Simulation summary

## SiFN(CH3)2 on the Si-terminated C49-TiSi2(021) surface (a < c < b)
rev-vdW-DF2 results
remark: this method missed its lab check
formation energy (against CH4(g), NH3(g), SiH4(g), HF(g) and H2(g)): -0.72 eV

## O_i defect in amorphous In-Ga-Zn oxide, cation ratio In:Ga:Zn = 1:4:1, at a site where it rests at charge 0 as a peroxide ion, with O bonded to Ga at 1.91 Å, Zn at 1.94 Å, and O bonded to Ga at 1.86 Å, In at 2.26 Å, Fermi level at the conduction band minimum, against ½O2
HISS results
remark: a learned potential made the glass; not checked against measurements, and a related check on crystals missed; one site in one model; includes a lasting rearrangement of the glass
formation energy (charge 0): 0.94 eV